With DFT (PBEsol), we obtain for Al randomly substituted for Zr in Zr4Al3 (P6/mmm) (6.2 per 100 lattice sites, or 11% of the Zr sites) a typical nearest-neighbor distance d(Al–Al) of 2.66 Å, a typical nearest-neighbor distance from Al to Zr of 2.99 Å and a typical nearest-neighbor distance d(Zr–Zr) of 2.84 Å.

With DFT (PBEsol), we obtain for randomly placed Sb atoms on Al sites in RuAl (Pm-3m) (25.0 per 100 lattice sites, or 50% of the Al sites) a typical nearest-neighbor distance d(Al–Al) of 2.98 Å, a typical nearest-neighbor distance from Al to Sb of 3.06 Å, a typical nearest-neighbor distance from Al to Ru of 2.60 Å, a typical nearest-neighbor distance d(Sb–Sb) of 3.14 Å, a typical nearest-neighbor distance from Sb to Ru of 2.63 Å and a typical nearest-neighbor distance d(Ru–Ru) of 3.06 Å.